Computed values

[DFT (PBEsol)] ordered Mg0.5Cd0.5Te [R3m], neutral Cd_Te (next to 3 Cd and 1 Mg), -2% biaxial strain in the (0001) plane (cubic {111}), 28-atom supercell: average displacement of first-nearest-neighbor atoms away from the defect site = -0.173 Å, maximum host-atom displacement Δr_max = 0.808 Å
[DFT (PBEsol)] TaTiB4 [P6/mmm], neutral B vacancy, 24-atom cell: average displacement of first-nearest-neighbor atoms away from the defect site = -0.011 Å, maximum host-atom displacement Δr_max = 0.029 Å
[PBE+D3(BJ)] TaMoS3Se [P3m1], neutral V_Mo, cell size N_atoms = 24: average displacement of first-nearest-neighbor atoms away from the defect site = 0.020 Å, maximum host-atom displacement Δr_max = 0.436 Å
[DFT (r2SCAN)] ordered Hf0.25Zr0.25Ti0.5O2 [Cm], neutral V_Ti (site 1 of 2), cell size N_atoms = 36: average displacement of first-nearest-neighbor atoms away from the defect site = 0.094 Å, maximum host-atom displacement Δr_max = 0.453 Å
[PBE+D3(BJ)] ordered In0.5Ga0.5S0.75Se0.25 [P3m1], neutral V_In (next to 1 Ga and 3 S), cell size N_atoms = 32: average displacement of first-nearest-neighbor atoms away from the defect site = -0.383 Å, maximum host-atom displacement Δr_max = 1.689 Å
[DFT (PBEsol)] cubic K2Sn2O3, neutral V_O, cell size N_atoms = 28: average displacement of first-nearest-neighbor atoms away from the defect site = -0.284 Å, maximum host-atom displacement Δr_max = 0.289 Å
[PBE+D3(BJ)] SnSSe [P3m1], neutral S-on-Se antisite (site 2 of 2), 24-atom cell: average displacement of first-nearest-neighbor atoms away from the defect site = -0.019 Å, maximum host-atom displacement Δr_max = 0.021 Å
[DFT (PBEsol)] ordered Mg0.5Cd0.25Zn0.25O [P3m1], neutral V_Mg (site 2 of 2), cell size N_atoms = 32: average displacement of first-nearest-neighbor atoms away from the defect site = 0.249 Å, maximum host-atom displacement Δr_max = 0.260 Å
[PBE+D3(BJ)] ordered MoS0.5SeTe0.5 [P3m1], neutral V_Se (site 2 of 2), cell size N_atoms = 24: average displacement of first-nearest-neighbor atoms away from the defect site = -0.022 Å, maximum host-atom displacement Δr_max = 0.039 Å
[DFT (PBEsol)] calcium cyanamide [C2/m], neutral V_Ca, 32-atom supercell at -0.5% (0001) epitaxial strain: average displacement of first-nearest-neighbor atoms away from the defect site = 0.243 Å, maximum host-atom displacement Δr_max = 0.251 Å
[DFT (PBEsol)] ordered Ga0.5Al0.5P [P-4m2], neutral Al_Ga, cell size N_atoms = 32: average displacement of first-nearest-neighbor atoms away from the defect site = 0.005 Å, maximum host-atom displacement Δr_max = 0.005 Å
[DFT (r2SCAN)] FePdSi4 [R-3m], neutral Si vacancy (7-fold site), 24-atom cell: average displacement of first-nearest-neighbor atoms away from the defect site = 0.005 Å, maximum host-atom displacement Δr_max = 0.143 Å
[DFT (PBEsol)] PbSnTe2 [R-3m], neutral Sn_Pb, cell size N_atoms = 28: average displacement of first-nearest-neighbor atoms away from the defect site = -0.051 Å, maximum host-atom displacement Δr_max = 0.053 Å
[DFT (PBEsol)] ordered Ge0.5Sn2.5N4 [F-43m], neutral V_N (next to 1 Ge and 3 Sn), cell size N_atoms = 28: average displacement of first-nearest-neighbor atoms away from the defect site = 0.016 Å, maximum host-atom displacement Δr_max = 0.095 Å
[PBE+D3(BJ)] WMoS3Te [Imm2], neutral W-on-Mo antisite (site 2 of 2), 24-atom cell: average displacement of first-nearest-neighbor atoms away from the defect site = 0.000 Å, maximum host-atom displacement Δr_max = 0.009 Å
[rev-vdW-DF2] ordered MoS1.5Se0.5 [P3m1], neutral Mo_S (site 3 of 3), cell size N_atoms = 24: average displacement of first-nearest-neighbor atoms away from the defect site = -0.074 Å, maximum host-atom displacement Δr_max = 0.095 Å
[DFT (PBE)] Be3CdS2Te2 [R3m], neutral Cd_Te (site 1 of 2), cell size N_atoms = 32: average displacement of first-nearest-neighbor atoms away from the defect site = 0.151 Å, maximum host-atom displacement Δr_max = 0.178 Å
[PBE+D3(BJ)] MoSTe [P3m1], neutral S_Te (site 4 of 4), cell size N_atoms = 36: average displacement of first-nearest-neighbor atoms away from the defect site = -0.072 Å, maximum host-atom displacement Δr_max = 0.072 Å
[r2SCAN+D3(BJ)] ordered WS1.5Se0.5 [P3m1], neutral Se_W (next to 6 S), cell size N_atoms = 24: average displacement of first-nearest-neighbor atoms away from the defect site = 0.076 Å, maximum host-atom displacement Δr_max = 0.122 Å
[DFT (PBE)] filled skutterudite LaFe4P12, neutral P_Fe, cell size N_atoms = 34: average displacement of first-nearest-neighbor atoms away from the defect site = 0.169 Å, maximum host-atom displacement Δr_max = 0.173 Å
[r2SCAN+rVV10] Mo4S2Se3Te3 [P3m1], neutral Te vacancy (site 1 of 3), 36-atom cell: average displacement of first-nearest-neighbor atoms away from the defect site = -0.066 Å, maximum host-atom displacement Δr_max = 0.075 Å
[r2SCAN+D3(BJ)] NbWSe4 [P-6m2], neutral Se vacancy (next to 3 Nb), 24-atom cell: average displacement of first-nearest-neighbor atoms away from the defect site = 0.179 Å, maximum host-atom displacement Δr_max = 0.350 Å
[DFT (PBEsol)] Zn2HfSnO6 [R3], neutral Sn_Hf, cell size N_atoms = 40: average displacement of first-nearest-neighbor atoms away from the defect site = 0.005 Å, maximum host-atom displacement Δr_max = 0.066 Å
[DFT (PBEsol)] In2GaP2Sb [P3m1], neutral V_P (next to 1 Ga and 3 In), cell size N_atoms = 24: average displacement of first-nearest-neighbor atoms away from the defect site = -0.369 Å, maximum host-atom displacement Δr_max = 0.407 Å
[rev-vdW-DF2] ordered W0.5Mo0.5STe [P3m1], neutral V_Mo, cell size N_atoms = 24: average displacement of first-nearest-neighbor atoms away from the defect site = -0.048 Å, maximum host-atom displacement Δr_max = 0.157 Å
[DFT (r2SCAN)] Ti2NbCN2 [Amm2], neutral V_Nb (next to 2 C and 4 N), cell size N_atoms = 24: average displacement of first-nearest-neighbor atoms away from the defect site = 0.043 Å, maximum host-atom displacement Δr_max = 0.152 Å
[DFT (PBEsol)] ordered Ge0.1Si0.9 [I-4], neutral V_Ge, cell size N_atoms = 40: average displacement of first-nearest-neighbor atoms away from the defect site = -0.366 Å, maximum host-atom displacement Δr_max = 0.393 Å
[DFT (PBEsol)] PbCdTe2 [R-3m], neutral Cd_Te, cell size N_atoms = 28: average displacement of first-nearest-neighbor atoms away from the defect site = 0.043 Å, maximum host-atom displacement Δr_max = 0.132 Å
[DFT (PBEsol)] LiAgTa2Te6 [C2/m], neutral V_Te (next to 2 Li, 3 Ta and 7 Te), cell size N_atoms = 30: average displacement of first-nearest-neighbor atoms away from the defect site = 0.050 Å, maximum host-atom displacement Δr_max = 0.739 Å
[DFT (PBEsol)] CdZn5O6 [P3m1], neutral V_Cd, cell size N_atoms = 48: average displacement of first-nearest-neighbor atoms away from the defect site = 0.086 Å, maximum host-atom displacement Δr_max = 0.974 Å
[DFT (PBEsol)] ordered Zr0.5Ti0.5N [P4/mmm], neutral Zr_Ti, 32-atom supercell at +1.5% (001) epitaxial strain: average displacement of first-nearest-neighbor atoms away from the defect site = 0.050 Å, maximum host-atom displacement Δr_max = 0.054 Å
[DFT (r2SCAN)] Ti6AlSiC4 [P-6m2], neutral Al vacancy, 48-atom cell: average displacement of first-nearest-neighbor atoms away from the defect site = 0.005 Å, maximum host-atom displacement Δr_max = 0.060 Å